First-principles data

Task: estimate the AM05 result for alpha-ditantalum carbide.
Answer: bulk elastic modulus 279 GPa

Q: What does r2SCAN meta-GGA give for intermetallic CoCu₄ (P4₂/m) (constrained to the PdCu₄ lattice)?
A: The net spin moment is 0.36 μB/atom.

Q: What does N12 give for Cr2TaMoC4 (Pmm2) (+0.75% uniaxial strain along [010])?
A: The calculated energy band gap is 0.00 eV.

Task: estimate the r2SCAN meta-GGA result for Mg3Zn2S2Te3 (Imm2).
Answer: effective mass of electrons 0.23 m_0

Task: estimate the PET-OMat-S (machine-learned potential) result for Ca3AsClBr2 (P4/mmm).
Answer: elastic constant C44 17.73 GPa, Poisson's ratio (Hill) 0.223, aggregate compressional wave velocity V_P 4.585 km/s, speed of sound (shear waves, polycrystal) 2.736 km/s and elastic Debye temperature θ_D 292.1 K

Q: What does HSE06 hybrid DFT give for AlAs₆In₆P (R3m) (-3% biaxial strain parallel to (0001))?
A: The calculated lowest direct bandgap is 0.777 eV, the E_strained − E_unstrained is 22.07 meV per atom and the avg. in-plane stress (+ = tension) is -4.416 GPa.

Q: What does GW (G0W0@PBE) give for zinc monoselenide (P6₃mc) (-1.6% uniaxial deformation along [11-20])?
A: The calculated lowest direct bandgap is 2.430 eV.
In the lab, unstrained ZnSe (F-43m) shows a band gap of 2.67 eV (300 K, direct).

Q: What does r2SCAN meta-GGA give for Ga2Al5Sb7 (R3m)?
A: The a-axis length is 4.365 Å, the c lattice constant is 74.74 Å, the density is 4.551 g/cm3, the average distance from each atom to its closest neighbor is 2.669 Å, the shortest Ga nearest-neighbour distance is 2.654 Å and the maximum first-shell Ga–neighbour separation r_max is 2.669 Å.

Q: What does PET-OMat-S (machine-learned potential) give for Ba₄Br₁₀Ge (I4/m)?
A: The formation energy from the elements is -1.98 eV/atom.

Q: What does r2SCAN+D3(BJ) give for C₂H₆Zn (P2₁/c)?
A: The calculated energy band gap is 4.71 eV.

Task: estimate the PBEsol+SOC result for intermetallic TaMnRhPt (Pmmm) (uud state) (remark: doubtful).
Answer: E − E(FM start) 54.56 meV per Mn atom

Q: What does r2SCAN meta-GGA give for CaRuPb₂O₆ (calcium ruthenium lead oxide) (R-3) (R-3 ordering, 50% unlike pairs)?
A: The average volume per atom is 13.9 Å³/atom.